| Formula | Symmetry | System | Theory | Remark | Result | measured |
|---|---|---|---|---|---|---|
| CaMnO2 | Pmmn | 4 + 4 superlattice | PBEsol | not the ground state | net magnetization 1.22 Bohr magnetons per atom | - |
| tetragonal Co4LiGaGe2 | P4/mmm | 1 + 1 superlattice | optPBE-vdW | - | V/N 11.6 Å³/atom | - |
| tetragonal AgAuGa2S4 | I-4 | 1 + 1 superlattice | PET-MAD-S 1.6 (machine-learned potential) | - | highest Γ-point phonon frequency of the simulation cell 349.2 cm^-1 | - |
| Pt2B | P4/mmm | - | r2SCAN-L | - | DOS within ~0.4 eV of E_F 0.288 states/eV per atom | - |
| B4 MgSe | - | - | TASK | - | calculated energy band gap 5.13 eV | MgSe (zinc blende, F-43m): band gap 4.05 eV (300 K) |
| tetragonal YCoFeSi2 | I-4m2 | - | HSE06 | - | DOS within ~0.4 eV of E_F 0.306 states/eV per atom | - |
| trigonal TiNbCoNiCu2 | P-3m1 | 2 + 2 superlattice | rev-vdW-DF2 | - | DOS within ~0.4 eV of E_F 0.906 states/eV per atom | - |
| MoAs | I41md | - | HSE06 | - | calculated energy band gap 0.00 eV | - |
| tetragonal ordered CaCoSn0.5Si0.5 | P4mm | 1 + 1 superlattice | r2SCAN | doubtful: it includes the strain energy of another functional's geometry | ΔH_f -0.33 eV atom⁻¹ | - |
| tetragonal Mo6AlPt | P-4m2 | 2 + 2 superlattice | LAK | doubtful: it includes the strain energy of another functional's geometry | ΔH_f -0.15 eV atom⁻¹ | - |
| orthorhombic HfSn2 | Cmcm | - | PET-MAD-S 1.6 (machine-learned potential) | - | V/N 22.6 Å³/atom | - |
| Cu3Au-type TiIr3 | - | - | r2SCAN | - | ρ 18.16 g/cm^3; mean nearest-neighbour (NN) spacing 2.723 Å; lattice parameter a 3.851 Å; average nearest-neighbor distance around Ir (CN = 12) 2.723 Å | a = 3.85 Å (AuCu3 type) |